| compound | space group | case | functional | remark | result |
|---|---|---|---|---|---|
| CuPd$_{6}$Fe$_{2}$ | Fmmm | (100) surface, 3.9 Å film | PET-OMat-S (machine-learned potential) | - | specific surface energy 1.61 J m⁻² |
| Hf$_{2}$SiAsTe$_{2}$ | P-4m2 | - | HSE06+D3(BJ) | - | near-Fermi-level density of states (DOS, window half-width ≈ 0.2 eV) 0.193 states/eV per atom |
| AgPt | - | (110)-oriented slab, about 8 Å thick ({100} on the underlying cubic axes), with Cd for the outermost Ag | DFT (r2SCAN) | doubtful | near-Fermi-level density of states (DOS, window half-width ≈ 0.2 eV) 0.584 states/eV per atom |
| ordered Ga$_{0.125}$Al$_{0.875}$P$_{0.5}$As$_{0.5}$ | P1 | neutral $\mathrm{Ga_{As}}$ (site 1 of 4), 32-atom cell | r2SCAN+D4 | doubtful: the moment doesn't fit the electron count, so bands are partly filled on this k-mesh | net μ$_{spin}$ per cell 0.944 μ_B; highest spin magnetic moment among all atomic sites 0.139 μ_B |
| Pb$_{6}$MgS$_{7}$ | C2/m | (100) surface, 12.9 Å film | DFT (LDA) | doubtful: it includes the strain energy of another functional's geometry | specific surface energy 0.36 J m⁻² |
| NaBiF₆ (sodium hexafluorobismuthate) | R-3, No. 148 | Mg_Na, 1-in-4 replacement | PET-OMat-S (machine-learned potential) | - | substitution energy -2.98 eV |
| N$_{2}$S$_{3}$Cl$_{2}$ | - | two-dimensional (2D) nanosheet | DFT (r2SCAN) | doubtful | conduction band minimum below the vacuum level 4.54 eV |
| RbBr$_{2}$Cl | Cm | - | DFT (LDA) | doubtful: it includes the strain energy of another functional's geometry | formation energy from the elements -1.24 eV atom⁻¹ |
| Pd12Au3Sb | P4/mmm | - | vdW-DF2 | - | near-Fermi-level density of states (DOS, window half-width ≈ 0.4 eV) 1.063 states/eV per atom |
| ordered In$_{0.4}$Al$_{0.6}$P$_{0.4}$As$_{0.6}$ | C2 | (100) surface, 9.1 Å film | vdW-DF | doubtful: it includes the strain energy of another functional's geometry | specific surface energy 0.86 J m⁻² |
| ordered GaAs$_{0.5}$Sb$_{0.5}$ | P1 | neutral $\mathrm{v_{Sb}}$ (site 4 of 4), 48-atom cell, from the pure elements | DFT (r2SCAN) | doubtful | ΔE$_{f}$ 2.70 eV |
| InMgF$_{5}$ | C2/c | neutral $\mathrm{Mg_{i}}$, 28-atom cell | DFT (r2SCAN) | - | calculated largest E$_{g}$ near the Fermi energy 2.913 eV; calculated ε(lowest unoccupied) − ε(highest occupied) 2.913 eV |